[DFT (r2SCAN)] amorphous InGaZnO₄, Ga atom (bonded to 4 O; 3.25 Å from the defect) at interstitial H (charge +1; as a hydroxyl; nearest metals Zn at 2.4 Å, Zn at 2.5 Å, Zn at 2.6 Å, In at 2.7 Å and Zn at 2.9 Å) (remark: not checked against measurements; a learned potential made the glass; includes a lasting rearrangement of the glass; without the cell's charged background, about 0.2 eV higher per unit of positive charge; with the core hole its sign may differ): initial-state Ga 1s binding-energy shift (relative to its element's mean in the defect-free film) = -0.08 eV, initial-state Ga 1s binding-energy shift (relative to the same atom without the defect) = 0.15 eV